InAsO3 (R3m) by r2SCAN+rVV10 → mean atomic volume 15.4 Å3/atom